1. tetragonal Sr₆Ge₂V₃O₁₆ (I4/mmm, no. 139): r2SCAN meta-GGA calculated band gap Eg 0.00 eV
2. Ti2NiPd5 (Cmcm), (110) surface, no spin: r2SCAN meta-GGA surface energy per unit area 1.99 J m⁻²
3. trigonal Ni₈Pt₁₉Ag₈Be (P-3m1, no. 164): r2SCAN meta-GGA crystallographic density Dx 15.85 g/cc, energy above the convex hull of competing phases 55 meV atom⁻¹, cohesive energy 4.87 eV per atom, DOS at the Fermi level 0.61 per eV per atom
4. cubic Y₄Ir₂N (Fd-3m, no. 227): r2SCAN meta-GGA crystallographic density Dx 9.06 g/cc, energy above the convex hull of competing phases 127 meV atom⁻¹, cohesive energy 6.11 eV per atom, DOS at the Fermi level 0.65 per eV per atom
5. triclinic Sn₇Nb₁₂O₄₄ (P-1, no. 2): G₀W₀@r2SCAN calculated G₀W₀ gap 4.49 eV
6. orthorhombic AcI₃ (actinium(III) iodide) (Cmcm, no. 63): r2SCAN+rVV10 atomic volume 41.2 Å³ per atom
7. tetragonal MgGeV₂O₈ (P-4, no. 81), (001) face: r2SCAN meta-GGA IP 7.98 eV
8. orthorhombic SrCu₂O₂ (Immm, no. 71): r2SCAN meta-GGA magnetic moment 0.00 μB per atom
9. MnFeCo6 (Amm2): r2SCAN meta-GGA enthalpy of formation -0.11 eV per atom
10. cubic Ba₂Ti₂Si₃O₁₂ (P2₁3, no. 198): HSE06 hybrid DFT atomic volume 13.1 Å³ per atom
11. BiRu2O6 (P-31m): r2SCAN+rVV10 enthalpy of formation -1.20 eV per atom
12. orthorhombic Ti₂Si₃Se (Cmcm, no. 63): r2SCAN+rVV10 shear modulus of elasticity 97 GPa, Young modulus 230 GPa
13. cubic NiInSb (F-43m, no. 216): r2SCAN meta-GGA crystallographic density Dx 8.14 g/cc, energy above the convex hull of competing phases 63 meV atom⁻¹, cohesive energy 3.37 eV per atom, DOS at the Fermi level 0.34 per eV per atom
14. monoclinic CeTh₇O₁₆ (C2/m, no. 12): r2SCAN meta-GGA enthalpy of formation -4.13 eV per atom
15. triclinic RuAsP₃ (P1, no. 1): r2SCAN+rVV10 crystallographic density Dx 5.47 g/cc, energy above the convex hull of competing phases 51 meV atom⁻¹, cohesive energy 4.52 eV per atom
16. triclinic Mn₁₂P₂₃S (P1, no. 1): r2SCAN meta-GGA (remark: the magnetic order is undecided) largest site-resolved magnetic moment 2.74 μ_B, volume magnetization μ0M 0.01 T, absolute spin polarisation at the Fermi level 5 %, lowest energy among non-FM spin configurations, referenced to FM -36.1 meV per magnetic atom
17. rhombohedral Ni₃Ga₂Si₃ (R-3m, no. 166): r2SCAN meta-GGA atomic volume 13.0 Å³ per atom
18. trigonal V₂WO₈ (P-3m1, no. 164): r2SCAN+D4 atomic volume 13.8 Å³ per atom
19. tetragonal Hf₅Si₄ (P4₁2₁2, no. 92), (100) face: r2SCAN meta-GGA surface energy per unit area 2.10 J m⁻²
20. tetragonal MgRuSi (P4/nmm, no. 129): r2SCAN meta-GGA crystallographic density Dx 5.11 g/cc, energy above the convex hull of competing phases 13 meV atom⁻¹, cohesive energy 4.73 eV per atom, DOS at the Fermi level 0.39 per eV per atom
21. SiBCP (P3m1): HSE06 with spin-orbit coupling calculated band gap Eg 1.46 eV
22. tetragonal Mg₄Pd₅Sb₄ (P-4m2, no. 115): r2SCAN+rVV10 atomic volume 19.4 Å³ per atom
23. orthorhombic CuMg₂O₃ (Immm, no. 71): r2SCAN+U+rVV10 enthalpy of formation -2.25 eV per atom
24. SnGeSi2 (I-42d): r2SCAN meta-GGA crystallographic density Dx 4.26 g/cc, energy above the convex hull of competing phases 100 meV atom⁻¹, cohesive energy 4.01 eV per atom